{"formula": "Ba₂CaS₃", "sg": "Immm, #71", "xc": "MACE-MPA-0 (machine-learned potential)", "V/N [Å³/atom]": 30.4}
{"formula": "Cu₃Al₃Se₄S₂", "sg": "Cm, #8", "xc": "SevenNet-0 (machine-learned potential)", "incompressibility [GPa]": 62}